| Compound | Space group | System | Functional | Result |
|---|---|---|---|---|
| Zr6Ti2Re | R-3 | (0001) surface | r²SCAN | E_surf 1.61 J m⁻² |
| Pd3SnO8 | C2/m | - | r²SCAN | ΔHf -0.74 eV/atom |